one-shot HSE06 on r2SCAN+rVV10 orbitals and geometries gives an unsupported (111) nanosheet comprising 5 cationic layers of orthorhombic Pca21-ZrO₂ (polar axis: c, cell: 1x2 (92 Å²), adsorbates: OH⁻ (positive face) and H⁺ (negative face), pairs per cell: 3) (remark: this method missed its lab check; sensitive to the arrangement of H; the k-mesh can miss a band edge) an ionization energy from the bulk VBM at the positive polar surface of 7.30 eV and an IE from the bulk valence band edge (P⁻ face) of 6.64 eV.